clean Mo(110), surface Mo atom (bonded to H and 10 Mo, and to Si of the adsorbate; level with the adsorbate-free surface's top heavy atom) beside intact adsorbed SiH2, coverage 0.89 per nm²
functional: PBEsol ΔSCF on r²SCAN+rVV10 geometries
remark: its lab check passed, but had no case like this; at best metastable, as a reacted form is lower
core-level Mo 3d5/2 binding energy (from the Fermi level, calibrated to one measured line): 227.60 eV
core-level Mo 3d5/2 binding-energy shift (relative to the substrate's own line): -0.29 eV